Simulation summary

Within r2SCAN meta-GGA, a Ge monovacancy near the interface between HfO2 and Ge(001) (1.8 Å inside the Ge from Ge/HfO2 interface 1 (top (001) face of Ge), site with 4 bonds to Ge) (remark: one site in one model; one charge is only metastable; the defect moves or rebonds away from this site; includes a wider rearrangement of the stack; the same calculation in HSE06 missed its lab check) is found to have a transition level above valence band of Ge (+4/+3) of -0.26 eV and a transition level above valence band of Ge (+3/+2) of -0.14 eV.
a Ge vacancy near the interface of GeO2 on Ge(001) (2.1 Å into the Ge from interface 1, at a site bonded to 4 Ge) was studied in TASK (remark: one site in one model; the defect moves or rebonds away from this site; includes a wider rearrangement of the stack; not converged with the cell's size; the same calculation in HSE06 missed its lab check), where its transition level above valence band of Ge (0/-1) equals 0.12 eV and its transition level above valence band of Ge (-1/-2) equals 0.33 eV.